Computed values

WSi₂ in I4/mmm / r2SCAN + defect scattering theory (remark: not checked against measurements; this defect holds the excess only below a site fraction of about 2e-04 at 400 °C; only the initial slope, as a whole at.% may add far less; may not be converged with the cell's size) / residual resistivity per at.% of excess W (dilute limit, with Si vacancy as the compensating defect): 414 μΩ cm
gas-phase reaction Ru(hfac)2(CO)2 → Ru(hfac)2(CO) + CO, hfac: hexafluoroacetylacetonate / r2SCAN+rVV10//PBE0-D3(BJ) (remark: the same calculation in ωB97M-V missed its lab check) / reaction enthalpy at 298 K: 204.0 kJ/mol
amorphous In-Ga-Zn-O (In:Ga:Zn = 1:2:1), Ga atom (with a share of the trapped electrons; neighbours O at 1.88, 1.90 and 1.94 Å; nearest metal Ga at 2.52 Å; 1.66 Å from the defect) at an O vacancy (charge 0; the missing O was bonded to 3 Ga; nearest metals Ga at 1.5 Å, Ga at 1.7 Å, Ga at 2.6 Å, Ga at 3.4 Å and Zn at 3.4 Å) / HSE06 ΔSCF on r2SCAN geometries (remark: not checked against measurements; a learned potential made the glass) / core-level Ga 2p binding-energy shift (relative to its element's mean in the defect-free film): -0.26 eV
amorphous Si3N4 with 4.3 NH2 and 4.3 NH per nm², methoxytrimethylsilane adsorbed, 1.16 nm² cell / r2SCAN+rVV10 (remark: not checked against measurements; one patch of a glass that a learned potential made; the slab has a lower form) / molecular adsorption energy (negative if bound): -0.72 eV
Ir(cyclo[CCH2CH2CHCHCH2CH2CH])(MeCp) adsorbed on Ir(111) / rev-vdW-DF2 / net Bader charge on the adsorbate: 0.03 e / work function change on adsorption (one adsorbate per 1.61 nm²): -1.36 eV / highest harmonic wavenumber of the adsorbate: 3035 cm-1
gas-phase dissociative electron attachment e⁻ + RhMeF2 → RhF2 + CH3⁻ / B2GP-PLYP-D3(BJ)//ωB97X-D3(BJ) (remark: not checked against measurements) / thermochemical threshold energy at 0 K: 1.85 eV
α-cristobalite SiO₂(101) surface with 4.9 single silanol groups per nm², band of the O-H stretch of weakly hydrogen-bonded OH bonded to Si (the lower in wavenumber of 2 such; one mode per cell) at the reacting site before the step Hf-O-H* + HfCl4 → Hf-O-HfCl3* + HCl (earlier: HfCl4 binds at O-H and loses Cl as HCl, then H2O replaces the grafted group's Cl with OH, releasing HCl (three times)), 1.6 nm² supercell / r2SCAN+rVV10 (remark: such values missed their lab check in r2SCAN+rVV10) / harmonic wavenumber: 3683 cm-1 / harmonic wavenumber with D in place of H: 2683 cm-1
surface-hydroxylated m-ZrO₂(1̄11) (4.5 OH_br/nm²), surface O atom (bonded to 3 Zr, and to Ru of the adsorbate; 1.0 Å below the adsorbate-free surface's top heavy atom) beside intact adsorbed RuO4, at a coverage of 0.75/nm² / PBEsol ΔSCF on r2SCAN+rVV10 geometries (remark: its lab check passed, but had no case like this; a bond of the surface opens) / core-level O 1s binding energy (from the vacuum level of the adsorbate-free surface, calibrated to one measured line): 534.85 eV / core-level O 1s binding-energy shift (relative to the substrate's own line): 0.02 eV
ZnInGaO₄ in R3m, As at the Zn position (AsZn), ordered cell, q = +3, no phonon-electron scattering, n_def = 1e20 cm⁻³, isotropic average / r2SCAN + T-matrix and Boltzmann transport (remark: this method missed its lab check on dopants that give free carriers; the real, disordered material conducts heat much less well) / lattice thermal conductivity at 300 K (with only the defect's mass change): 24.6 W/(m K)
second transition state in the aqueous cleavage of the Si-Si bond of Si(SiH3)(OH)F-SiH3 (a cluster model of silicon) by OH⁻, 3 further explicit waters, etchant at 1 mol/L, associative path; at this point: Si-Si breaks / B3LYP-D4/C-PCM / Si-Si distance (bond to the leaving group): 3.214 Å / magnitude of the imaginary frequency: 58 cm-1
aqueous cleavage of the Zn-O bond of Zn(OH)(H2O)2-OSn(OH)3 (a cluster model of an oxide of In, Ga, Zn or Sn, such as IGZO or ITO) by acid hydrolysis with H3O⁺, 3 extra explicit H2O, [etchant] = 1 M, hydrolysis pathway / r2SCAN-D4/SMD//B3LYP-D4 (remark: this method missed its lab check; includes the metal's uptake of water; the metal may hold too few waters; forms with a further bridge, which can be much lower, were left out) / Gibbs energy of the transition state relative to the separated reactants (Zn-O breaks, 25 °C): -97.5 kJ/mol / Gibbs energy of the product complex relative to the separated reactants (25 °C): -106.1 kJ/mol
indium-doped wurtzite Al₀.₈₃Sc₀.₁₇N (8.33% of cation sites), relaxed lattice parameters and positions (zero stress), one Al₃₆Sc₈In₄N₄₈ SQS, no configurational averaging / HSE06 hybrid DFT (remark: this method missed its lab check) / calculated band gap (counting any defect levels): 4.5 eV
bixbyite In₂O₃ in Ia3̄, Zr at the In position (ZrIn), Wyckoff 24d, CN = 6 (O), d_avg = 2.19 Å / HSE06 hybrid DFT / distance from the Zr atom to its nearest neighbour, O (charge +1): 2.06 Å / displacement of the Zr atom from the lattice site (charge +1): 0.01 Å
zinc-blende GaP, In at the Ga position (InGa), N_defect = 1E+20 cm-3, zero defect charge / PBEsol (partly with r2SCAN force constants) + T-matrix and Boltzmann transport (remark: the same calculation in r2SCAN missed its lab check) / reduction of the lattice thermal conductivity at 300 K: 50 % / added thermal resistivity at 300 K: 10 m K/kW
scandium-doped wurtzite GaN (16.7% of cation sites), Ga₄₀Sc₈N₄₈ SQS (one configuration), (0001) film strained biaxially by +1%, homogeneous +P to -P or reverse switching through the layered hexagonal structure / DFT (PBEsol) / spontaneous polarization (half the charge switched along c): 121.8 μC/cm²
clean (100)-oriented TiN surface, reaction Ru(tmm)(CO)3 → Ru(tmm)(CO)2* + CO* (Ru(tmm)(CO)3 = tricarbonyl(trimethylenemethane)ruthenium) at a full inhibitor layer of butyltrihydroxysilane (bound by Si(nBu)(OH)3 → SiC4H11O3* + ½ H2; 5.6 per nm²), supercell area 1.78 nm², p_gas = 10 Pa / transition-state theory on rev-vdW-DF2//r2SCAN+rVV10 (remark: not checked against measurements; a surface atom is drawn up, over an unknown barrier; from a constrained structure, not a true saddle; its electronic state is in doubt; the final products' energy is unknown; with estimated vibrations) / log10 of the net rate per site in s⁻¹, ignoring competing reactions (150 °C): -121.5 / log10 of the net rate per site in s⁻¹, ignoring competing reactions (250 °C): -98.7 / log10 of the net rate per site in s⁻¹, ignoring competing reactions (350 °C): -83.2